First-principles data

We ran RPBE on rescaled r2SCAN geometries on decohesion at a (111) layer of chromium atoms substituting for copper in Cu (No. 225) (4.52 Cr per nm² or 1 per 4 primitive cells of the plane, neutral cell, cut between atomic planes 2.06 Å apart) (remark: not checked against measurements) and found that its change in unrelaxed cleavage energy per Cr atom with respect to the pristine crystal is 0.12 eV, its maximum traction under rigid separation (estimated at the r2SCAN peak-traction opening) is 17.6 GPa and its peak traction change Δσ_max/σ_max,0 relative to the pure crystal (estimated at the r²SCAN peak opening) is 1.8 %.